{"formula": "tetragonal CaPt2B2C", "sg": "I4/mmm, no. 139", "case": "neutral Pt-on-B antisite, 30-atom cell, from the pure elements", "xc": "r2SCAN+SOC", "remark": "doubtful: it includes the strain energy of another functional's geometry", "E_form [eV]": 3.0}
{"formula": "rhombohedral BaCoS2O8", "sg": "R-3, no. 148", "case": "neutral Ba vacancy, 48-atom cell, from the pure elements", "xc": "r2SCAN meta-GGA", "E_form [eV]": 9.2}
{"formula": "trigonal In3AlN3As", "sg": "P3m1, no. 156", "case": "neutral As-on-In antisite (site 2 of 3), 32-atom cell, from the pure elements", "xc": "r2SCAN meta-GGA", "E_form [eV]": 2.8}
{"formula": "MgAg5Zn2", "sg": "I4/mcm", "case": "neutral Zn vacancy, 32-atom cell, from the pure elements", "xc": "GGA-PBEsol", "remark": "doubtful", "E_form [eV]": 0.6}
{"formula": "monoclinic Ba2SrPt7B2", "sg": "C2/m, no. 12", "case": "neutral B vacancy, 36-atom cell, from the pure elements", "xc": "BEEF-vdW", "remark": "doubtful: it includes the strain energy of another functional's geometry", "E_form [eV]": 0.8}
{"formula": "rhombohedral SrNiH6", "sg": "R-3m, no. 166", "case": "neutral Sr vacancy, 32-atom cell, from the pure elements", "xc": "PET-OMat-S (machine-learned potential)", "E_form [eV]": 6.2}
{"formula": "orthorhombic Ti6InBi", "sg": "Amm2, no. 38", "case": "neutral Ti vacancy (site 3 of 4), 32-atom cell, from the pure elements", "xc": "GGA-PBEsol", "E_form [eV]": 1.4}
{"formula": "orthorhombic PtSnS", "sg": "Pca21, no. 29", "case": "neutral Sn-on-Pt antisite, 24-atom cell, from the pure elements", "xc": "GGA-PBEsol", "E_form [eV]": 2.5}
{"formula": "orthorhombic Ti5MnIr6", "sg": "Immm, no. 71", "case": "neutral Mn-on-Ir antisite (13-fold site), 24-atom cell, from the pure elements", "xc": "HSE06 hybrid DFT", "remark": "doubtful: it includes the strain energy of another functional's geometry", "E_form [eV]": 3.3}
{"formula": "ferroelectric α-K2ZnBr4", "case": "neutral Br vacancy (site 4 of 4), 28-atom cell, from the pure elements", "xc": "GGA-PBEsol", "E_form [eV]": 3.4}
{"formula": "monoclinic Pd3Au7", "sg": "C2/m, no. 12", "case": "neutral Pd vacancy (next to 10 Au and 2 Pd), 30-atom cell, Au-rich", "xc": "BEEF-vdW", "remark": "doubtful: it includes the strain energy of another functional's geometry", "E_form [eV]": 0.4}
{"formula": "tetragonal RhPdNi2Ge2", "sg": "P4mm, no. 99", "case": "neutral Rh vacancy, 24-atom cell, from the pure elements", "xc": "r2SCAN meta-GGA", "E_form [eV]": 1.2}